Calculated properties

the gas-phase ion-pair formation e⁻ + HfH2F2 → HfH2F⁺ + F⁻ + e⁻
functional: r2SCAN-D4//ωB97X-D3(BJ)
remark: not checked against measurements
minimum energy thermochemically required for the reaction at 0 K: 11.47 eV

electron-induced dipolar dissociation of gaseous HfF₃(OH) into F⁻ and HfF₂(OH)⁺
functional: ωB97M-V//ωB97X-D3(BJ)
remark: not checked against measurements
minimum energy thermochemically required for the reaction at 0 K: 11.02 eV

dissociative electron capture by gaseous MoFCl to give MoF + Cl⁻
functional: CCSD(T)//ωB97X-D3(BJ)
remark: not checked against measurements
minimum energy thermochemically required for the reaction at 0 K: 0.53 eV

the gas-phase dissociative electron attachment e⁻ + InH2Me → InH2 + CH3⁻
functional: ωB97M-V//ωB97X-D3(BJ)
remark: not checked against measurements
minimum energy thermochemically required for the reaction at 0 K: 2.70 eV

gas-phase electron–B(CF₃)Cl₂ collision process yielding the B(CF₃)Cl⁺ fragment ion, a neutral Cl atom and 2 free electrons
functional: PBE0-D3(BJ)//ωB97X-D3(BJ)
remark: not checked against measurements
minimum energy thermochemically required for the reaction at 0 K: 13.41 eV

the gas-phase ion-pair formation e⁻ + VF4 → VF3⁺ + F⁻ + e⁻
functional: ωB97M-V//ωB97X-D3(BJ)
remark: not checked against measurements; a structure keeps a stray imaginary mode
minimum energy thermochemically required for the reaction at 0 K: 11.40 eV

dissociative electron attachment to gas-phase OsS₂ yielding OsS⁻ + S
functional: ωB97M-V//ωB97X-D3(BJ)
remark: not checked against measurements
minimum energy thermochemically required for the reaction at 0 K: 2.45 eV

the gas-phase dissociative ionization e⁻ + RuHCl2 → RuHCl + Cl⁺ + 2 e⁻
functional: r2SCAN-D4//ωB97X-D3(BJ)
remark: not checked against measurements; a ground state's spin is unsure
minimum energy thermochemically required for the reaction at 0 K: 17.12 eV